Calculated properties

formula  symmetry  system  theory  remark  surface energy [J/m²]
BaMgZn2Ga2  No. 164  (11-20) face, slab thickness = 6.6 Å  SevenNet-0 (machine-learned potential)  -  0.5
SrCu3  R-3m  (11-20) surface, 8.3 Å film  N12-SX  doubtful: it includes the strain energy of another functional's geometry  1.0
LaBrI2  No. 11  (001) face, slab thickness = 22.5 Å  SOGGA  doubtful: it includes the strain energy of another functional's geometry  0.1
ZrFe4Si2  No. 136  (001) face, slab thickness = 7.3 Å  HSE  doubtful: it includes the strain energy of another functional's geometry  2.0